Calculated properties

Compound	Symmetry	Method	Result
Eu5Pb3	I4/mcm, no. 140	r²SCAN	lead 6p occupation number per atom 2.9; DOS-weighted average of E − EF over occupied Pb 6p states -1.25 eV
C14H8Mn2MoN12	P-1, no. 2	r2SCAN+rVV10	net magnetic moment μ 0.00 μ_B/atom
CoIr5Al4	P4/mmm, no. 123	r²SCAN	d ln μ/d ln V of the magnetic moment μ 0.31; K 251 GPa
Rb2MnI2Cl4	I4/mmm, no. 139	r2SCAN+U+rVV10	average QTAIM charge of Rb 0.88 e; average QTAIM charge of Mn 1.47 e; average QTAIM charge of I -0.32 e; average QTAIM charge of Cl -0.65 e